gas-phase reaction WO2Cl2 → WO2Cl + Cl | CCSD(T)//PBE0-D3(BJ) | ΔrH(298 K) 439.0 kJ mol⁻¹
β-Si3N4(0001) slab terminated by 6.0 NH2 and 6.0 NH per square nanometer of surface, N atom (in F5H5HfN3W; bonded to 2 H and Hf) of the adsorbed product of the step Hf-N-H* + WF6 → Hf-N-WF5* + HF (earlier: HfCl4 binds at N-H and loses Cl as HCl, then NH3 replaces the grafted group's Cl with NH2, releasing HCl (three times)), coverage 0.67 per nm² | HSE06 ΔSCF on r²SCAN+rVV10 geometries (remark: its lab check passed, but had no case like this; the product may have lower forms) | N 1s binding energy (referenced to the vacuum level of the adsorbate-free surface, calibrated to one measured line) 401.06 eV | nitrogen 1s core-electron binding energy shift (ΔCEBE) from the same level in the substrate 0.63 eV
CO on O-precovered Mo(110) (10.7 O/nm²), 1.12 nm² cell | rev-vdW-DF2 (remark: the layer has a lower arrangement that the search missed) | d(C_ads–Mo_surf), shortest 2.04 Å | intra-adsorbate C–O bond length 1.16 Å
gaseous BBr2⁻, anion of: boron dibromide | ωB97M-V//ωB97X-D3(BJ) | ground-state spin multiplicity (2S + 1) 1
amorphous Ga-Zn oxide (Ga:Zn = 2:1), O atom (bonded to 3 Ga; 2.46 Å from the defect) at an O vacancy holding two H (charge 0; as two H on metals; the missing O was bonded to 3 Ga; nearest metals Ga at 1.9 Å, Ga at 2.0 Å, Ga at 2.4 Å, Ga at 3.3 Å and Ga at 3.4 Å) | r2SCAN (remark: such values missed their lab check; a learned potential made the glass; the sign means little, as η is near 1) | oxygen-17 quadrupolar coupling C_Q 4.54 MHz | EFG asymmetry parameter η 0.92
non-crystalline In-Ga oxide of metal composition In:Ga = 2:1, O atom (bonded to 2 In and 1 Ga; to 3 In and 1 Ga without the defect; 3.20 Å from the defect) at an O vacancy (charge +2; the missing O was bonded to 3 In and 1 Ga; nearest metals Ga at 2.1 Å, In at 2.4 Å, In at 2.6 Å, Ga at 3.2 Å and In at 3.3 Å) | r2SCAN (remark: not checked against measurements; a learned potential made the glass; without the cell's charged background, about 0.2 eV higher per unit of positive charge; with the core hole its sign may differ) | initial-state O 1s core-level binding energy shift relative to the O average in the defect-free film 0.05 eV | O 1s binding energy shift in the initial-state approximation, relative to the same atom without the defect -0.50 eV
hydroxylated monoclinic ZrO2(-111), with 4.5 bridging OH per nm², C atom (bonded to 2 O and C) of intact adsorbed acetic acid, coverage 0.75 per nm² | PBEsol ΔSCF on r²SCAN+rVV10 geometries (remark: not checked against measurements; at best metastable, as a reacted form is lower; a bond of the surface opens; less sure, as electrons probably drifted into a level that the hole pulls down) | C 1s binding energy shift relative to C bonded to 2 O and C in gas-phase AcOH -1.58 eV
gas-phase reaction e + Ta(SH)2 → SH⁺ + Ta(SH) + 2e | CCSD(T)//ωB97X-D3(BJ) (remark: not checked against measurements; a ground state's spin is unsure) | 0 K thermochemical threshold energy 14.33 eV
wurtzite AlN alloyed with Li and P at 8.33% and 8.33% of the cation sites, respectively, stress-free, one quasi-random Al40Li4P4N48 cell | r2SCAN (remark: the same calculation in HSE06 missed its lab check) | calculated VBM–CBM gap (counting any defect levels) 1.89 eV
substitutional Cl on the Se site in freestanding 2H-WSe2 monolayer | HSE06 (remark: such sites, shapes and spins missed their lab check) | total spin magnetisation (q = +1) 0.0 μB | shortest Cl–W bond length, charge state +1 2.45 Å | net atomic charge of Cl from Bader analysis, charge state +1 -0.58 e | total spin magnetisation (q = 0) 1 μB | shortest Cl–W bond length, charge state 0 2.48 Å | net atomic charge of Cl from Bader analysis, charge state 0 -0.60 e
Pca2₁ HfO2 with 12.5% Sc on cation sites, compensated by vacancies on 3.12% of O sites, (001) film at -2% biaxial strain, one quasi-random Hf28Sc4O62 cell, single domain, axis 1 the long one and 3 along the polarization as counted from fluorite | r2SCAN (remark: not checked against measurements) | e33 piezoelectric coefficient -0.45 C/m² | e31 piezoelectric coefficient -0.30 C/m² | e32 piezoelectric coefficient -1.08 C/m² | e15 piezoelectric coefficient 0.12 C/m² | e24 piezoelectric coefficient 0.66 C/m²
SiH2Cl2 on Cu(111) | detailed balance with unit sticking on r²SCAN+rVV10//rev-vdW-DF2 (remark: the same calculation in rev-vdW-DF2 missed its lab check on binding energies) | common logarithm of the desorption rate coefficient k_des in s⁻¹ at 200 °C 7.3 | common logarithm of the desorption rate coefficient k_des in s⁻¹ at 300 °C 8.9 | common logarithm of the desorption rate coefficient k_des in s⁻¹ at 400 °C 9.9
gas-phase reaction SnCl4 + H2S → SnCl3(SH) + HCl | transition-state theory on r²SCAN-D4//PBE0-D3(BJ) (remark: not checked against measurements; the barrier from the reactants' complex may be much higher) | base-10 logarithm of the per-molecule reaction rate in s⁻¹ at 200 °C and p(co-reactant) = 100 Pa -2.7 | base-10 logarithm of the per-molecule reaction rate in s⁻¹ at 300 °C and p(co-reactant) = 100 Pa -1.7 | base-10 logarithm of the per-molecule reaction rate in s⁻¹ at 400 °C and p(co-reactant) = 100 Pa -0.9
hydroxylated (0001) slab of hexagonal La2O3 (OH coverage: 10.0 nm⁻²), surface O atom (bonded to 5 La; 3.2 Å below the surface's top heavy atom; one of 4 alike) | r²SCAN ΔSCF on r²SCAN+rVV10 geometries (remark: its lab check passed, but had no case like this; one of several forms of this termination; the surface is metastable, as it has a lower form; a little less sure, as it converged slowly) | O 1s BE (vs. E_vac, one-point calibration to experiment) 531.90 eV
gas-phase DEA reaction e⁻ + MnCl → Mn + Cl⁻ | ωB97M-V//ωB97X-D3(BJ) (remark: not checked against measurements) | 0 K thermochemical threshold energy -0.26 eV
amorphous SiO2 with 4.1 OH per nm², butanal adsorbed, 1.45 nm² cell | ωB97M-V//r²SCAN+rVV10 (remark: not checked against measurements; one patch of a glass that a learned potential made; the slab has a lower form) | molecular adsorption energy, E(surface + molecule) − E(surface) − E(molecule) -1.19 eV
1T-PtS2 monolayer, free-standing, with adjacent upper-face and lower-face S vacancies at minimum separation and one Zn atom, at the transition state for passing through | r²SCAN+rVV10 (remark: the spin state depends on the k-mesh) | μ_Zn (Hirshfeld) 0.01 μB | total spin moment M_tot 0 μB
amorphous WO3 with 4.1 OH per nm² (a model of tungsten's native oxide), reaction MoO2Cl2 → MoO2Cl* + Cl*, 1.46 nm² cell, gas at 10 Pa | transition-state theory on optB88-vdW//r²SCAN+rVV10 (remark: r2SCAN+rVV10 missed its lab check on sticking probabilities; one patch of a glass that a learned potential made; the product can fall back, so it assumes a further step that takes 1 s; the saddle may be that of another motion; with estimated vibrations) | log10 of the net rate per site in s⁻¹ at 150 °C, ignoring competing reactions -6.6 | log10 of the net rate per site in s⁻¹ at 250 °C, ignoring competing reactions -8.0 | log10 of the net rate per site in s⁻¹ at 350 °C, ignoring competing reactions -8.9 | log10 of the net rate per site in s⁻¹ at 450 °C, ignoring competing reactions -9.6
adsorbate-free Rh (111) facet, surface Rh atom (bonded to 9 Rh, and to O of the adsorbate; 0.1 Å above the adsorbate-free surface's top heavy atom; one of 3 alike) beside intact adsorbed O3, coverage 1.01 per nm² | r²SCAN on r²SCAN+rVV10 geometries (remark: at best metastable, as a reacted form is lower) | Rh Bader charge (ground state) 0.21 e | atoms-in-molecules (AIM) charge on Rh with the core vacancy present and its charge counted 0.06 e | spread of the Rh 3d5/2 initial-state shifts across like atoms (highest minus lowest) 0.28 eV
tetragonal (P42/nmc) phase of HfO2 doped with La on 12.5% of cation sites, with 3.12% of the O sites vacant for charge compensation, clamped to the polar phase's (111) plane at 0% biaxial strain, in its own lowest orientation, one quasi-random Hf28La4O62 cell | r2SCAN (remark: not checked against measurements; the tetragonal cell is distorted, and is tetragonal only on average; nearer to cubic than to tetragonal) | min(apc, bpc, cpc) 5.148 Å | second-longest pseudocubic lattice parameter 5.169 Å | pseudocubic long-axis length 5.197 Å
the reaction NiCp2* → Ni(cyclo[CCHCHCHCH])(Cp)* + H* on Ni/Si-terminated NiSi(111) precovered with 2.6 Si per nm², 1.54 nm² cell | rev-vdW-DF2 (remark: this method missed its lab check on clean surfaces' barriers) | activation energy from the adsorbed reactant 1.19 eV | apparent activation barrier, referenced to the gas-phase reactant -0.44 eV | ΔΔE_TS (covered − clean, each vs. gas phase) 0.49 eV
Si-terminated bare CoSi2(111) surface (outermost trilayer Si-Co-Si), surface Co atom (bonded to 7 Si, and to Cl of the adsorbate; 0.5 Å below the adsorbate-free surface's top heavy atom; one of 2 alike) beside reacted Cl2 (split into 2 × Cl (on Co and Si)), coverage 0.91 per nm² | PBEsol ΔSCF on r²SCAN+rVV10 geometries (remark: its lab check passed, but had no case like this; its calibration, in a metal, may not carry over; other products may be lower) | Co 2p3/2 core-electron binding energy (CEBE) from EF on a scale anchored to one measured line 778.30 eV
gas-phase reaction Al(CH3CH(CH3)O)(CH3)2 → Al(CH3CHO)(CH3)2 + CH3 | ωB97M(2)//PBE0-D3(BJ) (remark: not checked against measurements) | ΔrH(298 K) 363.4 kJ mol⁻¹
reaction Rh(CH2CHCH2)(CO)2(g) + SiH3N(CH3)2(g) → Rh(N(CH3)2)(CO)2(g) + SiH3CH2CHCH2(g) (ligand exchange) | PW6B95-D3(BJ)//ωB97X-D3(BJ) (remark: not checked against measurements) | ΔrH(298 K) 144.1 kJ mol⁻¹